Computed values

Hf2N2S (P-3m1), (01-12) surface / r2SCAN+rVV10 / surface formation energy 1.5 J/m^2
ThCr2Si2-type Rh2BaAs2 (001) surface (I4/mmm, no. 139), different surface termination / r2SCAN+rVV10 / surface formation energy 0.9 J/m^2
half-Heusler TiPtSn (F-43m), (331) surface / r2SCAN+rVV10 (remark: may be polar) / surface formation energy 2.1 J/m^2
rhombohedral gold thorium nitride (AuThN) (R-3m, no. 166), (0001) surface / r2SCAN+rVV10 / surface formation energy 0.8 J/m^2
FeB-type ThSi (010) surface / PBE / surface formation energy 1.2 J/m^2
monoclinic calcium neodymium magnesium germanide (Ca2NdMg4Ge4) (C2/m, no. 12), (100) surface / r2SCAN / surface formation energy 0.8 J/m^2
tetragonal potassium osmium boride (KOs2B2) (I4/mmm, no. 139), (001) surface / r2SCAN / surface formation energy 0.5 J/m^2
MgPd2Ga (Fm-3m), (111) surface / r2SCAN / surface formation energy 1.3 J/m^2
tetragonal intermetallic ThGa2 (105) surface (I41/amd, no. 141) / r2SCAN+rVV10 / surface formation energy 1.6 J/m^2
tetragonal PbSiO4 (100) surface (I41/amd, no. 141) / r2SCAN+rVV10 / surface formation energy 0.9 J/m^2
tetragonal intermetallic RePt2 (001) surface (I4/mmm, no. 139) / PBE / surface formation energy 1.6 J/m^2
tetragonal praseodymium silver germanide (PrAg2Ge2) (I4/mmm, no. 139), (101) surface / r2SCAN / surface formation energy 1.1 J/m^2
cubic Laves phase W2Hf (331) surface / r2SCAN / surface formation energy 3.4 J/m^2
tetragonal cesium ytterbium chloride (Cs2YbCl4) (I4/mmm, no. 139), (112) surface / r2SCAN+rVV10 (remark: may be polar) / surface formation energy 0.5 J/m^2
γ-TiCu (P4/nmm), (102) surface / PBE / surface formation energy 1.9 J/m^2
tetragonal calcium beryllium germanide (CaBeGe) (P4/nmm, no. 129), (001) surface / r2SCAN+rVV10 / surface formation energy 0.6 J/m^2